First-principles data

Calculations on a defect pair of a substitutional aluminum atom and a substitutional bismuth atom in Ge (minimum-energy configuration at every charge state) with DD-r²SCAN yield a defect relaxation volume for q = 0 of 18.0 Å^3, a dE_f/dε for biaxial strain in the (001) plane, tension positive, q = 0 of -108 meV/%, a strain sensitivity of the defect formation energy under [110] uniaxial tensile stress, signed minimum over orientations (q = 0) of -55 meV/% and a dE_f/dε for uniaxial stress ∥ [110] (ε > 0 in tension, q = 0, max. over orientations) of -51 meV/%.

Calculations on a C atom (in C4CoO4; bonded to O and Co; C-O 1.14 Å, C-Co 1.79 Å; one of 2 alike) of reacted Co2(CO)8 (split into 2 × C4CoO4 (on Co and Si)) on (111)-oriented CoSi<sub>2</sub> with a bare surface ending in the atomic planes Si, Co, Si (at a coverage of 0.91/nm²) with r²SCAN ΔSCF on r²SCAN+rVV10 geometries (remark: not checked against measurements; other products may be lower) yield a core-level C 1s binding-energy shift (relative to C bonded to O and Co in gaseous Co2(CO)8, a mean over 6 such atoms, after adding the adsorbate-free surface's work function) of -2.36 eV, an initial-state part of the C 1s shift (relative to C bonded to O and Co in gaseous Co2(CO)8, a mean over 6 such atoms, after adding the adsorbate-free surface's work function) of -0.26 eV and a final-state (screening) part of the C 1s shift (relative to C bonded to O and Co in gaseous Co2(CO)8, a mean over 6 such atoms, after adding the adsorbate-free surface's work function) of -2.10 eV.